| Formula | Symmetry | Functional | Formation energy [eV per atom] |
|---|---|---|---|
| Bi4 Co1 Cu1 O8 | P4/n, #85 | r²SCAN+U | -1.28 |
| LuY3O6 | R-3 | GGA-PBE | -3.55 |
| MgCoIO6 | P312 | r²SCAN | -1.24 |
| Cs1 Cu1 F3 | I4/mcm, #140 | HSE06 | -2.29 |